First-principles data

formula, symmetry, case, functional, remark, result
wurtzite cadmium sulfide, -, "As substitutional on S, best-case growth conditions for incorporation, μ_As = -0.1 eV and μ_S = -1.38 eV with the elemental standard states as zero", r2SCAN+rVV10 with HSE06 band edges + a polaron self-interaction correction, not checked against measurements, "E_f(q = 0, EF = E_VBM) 1.27 eV"
LaCl₃ surface with (101̄0) orientation, -, "reaction La* + 3 Cl* + Hhfac(g) → La vacancy + LaCl2(hfac)(g) + HCl(g) at a top La atom (originally bonded to 8 Cl), cell area 1.96 nm²", HSE06-D3(BJ)//r2SCAN+rVV10, r2SCAN+rVV10 missed its lab check on which materials etch, ΔE_rxn per atom removed (overall reaction) 4.53 eV
"loss of one O atom from adsorbed MoO₂Br to the Mo(321) surface, leaving MoOBr* and O*", -, -, harmonic transition-state theory on rev-vdW-DF2, this method missed its lab check on barriers; no saddle was found on the path, "lg(k_fwd/s⁻¹) at 200 °C 7.5; lg(k_fwd/s⁻¹) at 300 °C 8.6; lg(k_fwd/s⁻¹) at 400 °C 9.4; log10 kb (s⁻¹ per site, unit coverages) at 300 °C 5.1"
baddeleyite-type hafnium oxide, -, "Re substitutional on Hf, total spin moment of 3 μB in the 0 charge state and 2 μB in the -1 charge state", HISS, -, "generalized coordinate change ΔQ, charge states 0/-1 1.49 amu^½ Å; ΔR_max between charge states 0 and -1 0.14 Å"
an interstitial N2 molecule in amorphous In2O3, -, "at a site beside a void where it rests at charge 0 as an N2 molecule, with N bonded to no metal, and N bonded to no metal, Fermi level at the conduction band minimum, against N2 gas", DD-PBE0, a learned potential made the glass; not checked against measurements; without dispersion; one site in one model, E^f (q = 0) 1.40 eV
organosilicate glass (SiCOH) with one methyl group to each Si (modelled as Si22C22O33H66), -, "one triplet O2 molecule, at one cell's bottleneck, centred 2.02 Å from the nearest atom of the undisturbed glass, closest contact O to H 2.43 Å", PBE0-D3(BJ) on r2SCAN+rVV10 geometries, not checked against measurements; the glass is a bond-switching model; the search can miss sites where the gas takes an electron or reacts; a lower path may be missing, "permeation barrier (highest point on the lowest-barrier path through the glass, relative to the free gas) 0.21 eV; overall diffusion barrier along the optimal minimum-energy path (MEP) through the glass, referenced to the lowest-energy site 0.37 eV"
organosilicate glass (SiCOH) with one methyl group to three Si (modelled as Si30C10O55H30), -, "one HCl molecule, at one cell's bottleneck, centred 1.48 Å from the nearest atom of the undisturbed glass, closest contact H to H 1.78 Å", r2SCAN+rVV10, "not checked against measurements; the glass is a bond-switching model; the top is approximate, as no saddle converged", "permeation barrier (highest point on the lowest-barrier path through the glass, relative to the free gas) -0.01 eV; overall diffusion barrier along the optimal minimum-energy path (MEP) through the glass, referenced to the lowest-energy site 0.44 eV; ZPE correction to the activation energy of permeation 0.03 eV"
m-Hf₀.₇₅Zr₀.₂₅O₂ (P21/c), -, "σ = 0, single SQS configuration, Hf₂₄Zr₈O₆₄", PBEsol, -, "shortest lattice parameter of the pseudocubic cell 5.106 Å; pseudocubic lattice parameter bpc, with apc ≤ bpc ≤ cpc 5.183 Å; max(apc, bpc, cpc) 5.280 Å"
"a-InGaZnO₄ (low density, 4.75 g/cc)", -, "O atom (bonded to 2 Ga and 1 Zn at 1.87 to 2.03 Å), defect-free quenched configuration #5", LAK on r2SCAN geometries, "such values missed their lab check; a learned potential made the glass; the sign means little, as η is near 1", ¹⁷O quadrupole coupling C_Q (eQV_zz/h) 4.90 MHz
gaseous SnMe(OMe)2, -, name: dimethoxo(methyl)tin, ωB97X-D3(BJ), -, Hirshfeld atomic charge of Sn 0.53 e; Hirshfeld charge of the methyl ligand -0.04 e; Hirshfeld charge on each methoxy ligand -0.25 e; Hirshfeld spin density on Sn 0.60; Hirshfeld spin population on the methyl ligand 0.17; sum of Hirshfeld atomic spin populations within each methoxy group 0.11
a-Ga-Zn-O (cation ratio Ga:Zn = 2:1), -, "Ga atom (with a share of the trapped electrons; neighbours O at 1.88, 1.90 and 1.99 Å; nearest metal Ga at 2.40 Å; 3.27 Å from the defect) at an O vacancy holding one H (charge -1; as H on metal; the missing O was bonded to 3 Ga; nearest metals Ga at 1.9 Å, Ga at 1.9 Å, Ga at 2.3 Å, Zn at 3.2 Å and Ga at 3.3 Å)", r²SCAN, "not checked against measurements; a learned potential made the glass; metals trap two of the electrons, and in HSE06 such forms are almost never as stable as charge +1; without the cell's charged background, about 0.2 eV higher per unit of positive charge; with the core hole its sign may differ", initial-state ΔBE(Ga 1s) vs. the Ga mean in the defect-free film -0.17 eV; initial-state ΔBE(Ga 1s) vs. the same atom without the defect -0.24 eV
gaseous AlMe2(NHMe), -, name: dimethyl(methylamido)aluminium, CCSD(T)//ωB97X-D3(BJ), -, first vertical ionization energy 8.85 eV
"Si DB with three O nearest neighbours near the interface of SiO₂/4H-SiC, polar faces", -, "4.6 Å into the amorphous SiO2 from interface 1, the Si face, (0001), of 4H-SiC against SiO2, total charge 0, reaction: Si-H + NH3 → Si-NH2 + H2", RPBE + transition-state theory with a kT/h prefactor, one path at one site in one model; an end point may not be fully relaxed; not checked against measurements, base-10 logarithm of the reverse rate constant (s⁻¹) including zero-point energy at 125 °C -17.4; base-10 logarithm of the reverse rate constant (s⁻¹) including zero-point energy at 400 °C -4.8
*AlClI₃ → *AlClI₂ + *I on the Al/Ir-terminated IrAl(110) facet, -, -, r2SCAN+rVV10//rev-vdW-DF2, the same calculation in rev-vdW-DF2 missed its lab check; a bond is so stretched that an adsorbate may be little more than its pieces; the saddle has no imaginary mode on a rigid slab; further bonds break past the saddle, "forward barrier Ea,fwd, referenced to the adsorbed reactant 0.04 eV"
a-InGaZnO (In:Ga:Zn = 2:1:1), -, "O atom (bonded to 2 In, 1 Ga and 1 Zn; 3.66 Å from the defect) at an O vacancy holding two H (charge +2; as one H on metal and a hydroxyl; the missing O was bonded to 3 In and 1 Zn; nearest metals Zn at 1.8 Å, In at 2.1 Å, In at 2.4 Å, In at 2.4 Å and Ga at 3.8 Å)", HSE06 on r2SCAN geometries, such values missed their lab check; a learned potential made the glass, ¹⁷O quadrupole coupling C_Q (eQV_zz/h) -1.02 MHz
NF3 adsorbed on bare TiN(100), -, "coverage 0.86 per nm², reacted: split into N (on N and Ti) and 3 × F (on Ti), 3 F-N bonds opened", vdW-DF2, the same calculation in r2SCAN+rVV10 missed its lab check; other products may be lower, "reaction energy for chemisorption from the gas, with reaction at the surface (negative = exothermic) -10.81 eV"
alpha-quartz SiO2, P3221, "Re on Si's site, net spin 2 μB at charge +1 and 1 μB at charge 0", HISS, such values missed their lab check, classical (Franck-Condon) emission energy for radiative electron capture at charge +1 2.99 eV; vertical photoionization energy for electron emission from charge state 0 5.95 eV; vertical emission energy for radiative capture of a hole by the defect in charge state 0 3.03 eV; E_abs for hole photoemission to the valence band from q = +1 (vertical) 5.98 eV
wurtzite Zn0.67Mg0.33O with Ge on 2.08% of the cation sites and compensating vacancies on 2.08% of the cation sites, -, "stress-free, one quasi-random Zn30Mg16GeO48 cell", LDA, not checked against measurements, a-axis lattice constant 3.211 Å; lattice parameter c 5.110 Å
N replacing O in the TiN(001)/m-ZrO₂(010)/TiN(001) MIM stack, -, "monoclinic ZrO₂ region, 9.8 Å away from the last atomic plane of the electrode at interface 1, bonded to 3×Zr, 9.2×10¹³ cm⁻²", r²SCAN, one site in one model, "equilibrium defect charge state at the electrode's Fermi level -1 e; Bader charge transfer from defect to electrode, in electrons gained by the electrode -0.34; Bader effective charge of the N atom (negative = electrons gained) -1.60 e; length of the shortest bond formed by the N atom, with Zr 2.01 Å"
gas-phase ion-pair formation e⁻ + GaMe2(CH2Ph) → GaMe2⁺ + CH2Ph⁻ + e⁻, -, -, B2GP-PLYP-D3(BJ)//ωB97X-D3(BJ), not checked against measurements, "Eth (thermochemical, 0 K) 7.80 eV"
a 5-atom Co cluster on bare β-Si3N4(0001), -, unreacted with the surface, rev-vdW-DF2, "the same calculation in r2SCAN+rVV10 missed its lab check; an atom lies within the surface; the surface is metastable, as it has a lower form", energy of the heaped or upright form less the flat-lying form 0.29 eV
the aqueous cleavage of the Si-Ge bond of SiH(GeH3)(SiH3)-GeH3 (a cluster model of SiGe) by water, -, "3 further explicit waters, in pure water, associative path", r2SCAN-D4/SMD//B3LYP-D4, "this method missed its lab check; in ωB97M-V/SMD it lies below a neighboring minimum, so is no barrier from that side", "ΔG_TS1 vs. isolated reactants (Si–O bond making plus 2 H transfers, T = 25 °C) 99.9 kJ/mol"
c-boron nitride, -, "Mo substitutional on B, q = +1, 2S = 2, no scattering by free electrons or holes", r2SCAN + T-matrix and Boltzmann transport, this method missed its lab check on dopants that give free carriers; the defect's scattering is probably a little low; leaves out scattering by the defect's spin or reorientation, critical defect concentration for a 10% drop in κL at 300 K 3.2e+18 per cm³; critical defect concentration for a 50% drop in κL at 300 K 5.5e+19 per cm³
polar orthorhombic (Pca21) ZrO2 with Si on 6.25% of the cation sites, -, "(001) film at -1% biaxial strain, one quasi-random Zr30Si2O64 cell, uniform polarization reversal through the tetragonal structure", PBEsol, the same calculation in r2SCAN+rVV10 missed its lab check; real films switch at far lower fields, "intrinsic coercive field from max. dE/dP along the path, forward switching 7.8 MV/cm; intrinsic coercive field for backward switching, from the steepest slope of the energy path 14.4 MV/cm"